SiH2I2* dissociating to SiH2I* + I* on Ni/Si-terminated NiSi(111) at 1.9 Me-amd/nm², 1.54 nm² cell, Me-amd: N,N'-dimethylacetamidinate by RPBE//rev-vdW-DF2 (remark: the layer rearranges into a higher form than its reference, and a lower one may exist; the saddle has no imaginary mode on a rigid slab; the search may have missed a lower arrangement of the layer; the barrier may be too low, as DFT didn't follow the whole path) → reverse barrier referenced to the products adsorbed separately 1.22 eV
H loss from adsorbed Si2H6 to give SiH3SiH2* and H* on the Co/Si termination of CoSi(100) after preadsorption of 8.5 Cl atoms nm⁻², surface cell area 1.17 nm² by RPBE//rev-vdW-DF2 (remark: the surface itself rearranges; the layer rearranges into a higher form than its reference, and a lower one may exist) → reverse barrier referenced to the products adsorbed separately 0.14 eV
SiClF3* dissociation into SiF3* and Cl* on the Si-terminated (112) surface of tetragonal WSi2 with 9.6 preadsorbed F atoms per nm², surface cell area 1.24 nm² by rev-vdW-DF2 (remark: this method missed its lab check on clean surfaces' barriers; the surface itself rearranges; the layer rearranges into a higher form than its reference, and a lower one may exist; an adsorbed state may be short-lived; the barrier may be too high, as the path starts above the reactants' lowest state; may include a further rebuilding of the surface) → reverse barrier referenced to the products adsorbed separately 1.94 eV
reaction H2* → 2 H* on Al-terminated RuAl(100) precovered with 7.4 CH3 per nm², surface cell area 1.07 nm² by rev-vdW-DF2 (remark: this method missed its lab check on clean surfaces' barriers) → reverse barrier referenced to the products adsorbed separately 1.68 eV, transition-state energy referenced to the vapour-phase reactant 0.92 eV, transition-state destabilization relative to the clean surface, both energies referenced to the gas (positive = less stable) 0.11 eV
reaction MoCp(CO)2* → Mo(CO)2* + (Cp)* on Mo(110) precovered with 11.4 O per nm², surface cell area 1.75 nm² by rev-vdW-DF2 (remark: this method missed its lab check on clean surfaces' barriers; the layer rearranges into a higher form than its reference, and a lower one may exist; the layer has a lower arrangement that the search missed; the barrier may be far too high, as the path may not begin at the reactant's lowest pose; the surface itself rearranges; the saddle is mainly another motion than the bond's breaking) → reverse barrier referenced to the products adsorbed separately 1.37 eV
reaction HI* → H* + I* on Rh(111) precovered with 1.9 (EtCp) per nm², surface cell area 1.57 nm² by RPBE//rev-vdW-DF2 (remark: the saddle is mainly another motion than the bond's breaking) → reverse barrier referenced to the products adsorbed separately 2.10 eV
surface reaction SiH3CH3(ad) → CH3(ad) + SiH3(ad) on Si-terminated NbSi2(10-12) after deposition of 13.7 Si atoms/nm², surface cell area 1.53 nm² by rev-vdW-DF2 (remark: this method missed its lab check on clean surfaces' barriers; the surface itself rearranges; the layer rearranges into a higher form than its reference, and a lower one may exist; the layer has a lower arrangement that the search missed) → reverse barrier referenced to the products adsorbed separately 2.50 eV
reaction SiH2Cl2* → SiH2Cl* + Cl* on Ni-terminated δ-Ni2Si(100) (axes b < a < c) precovered with 2.9 PF3 per nm², surface cell area 1.05 nm² by rev-vdW-DF2 (remark: this method missed its lab check on clean surfaces' barriers; the layer rearranges into a higher form than its reference, and a lower one may exist; the barrier may be too low, as DFT didn't follow the whole path) → reverse barrier referenced to the products adsorbed separately 1.12 eV, transition-state energy referenced to the vapour-phase reactant -0.92 eV, transition-state destabilization relative to the clean surface, both energies referenced to the gas (positive = less stable) 0.36 eV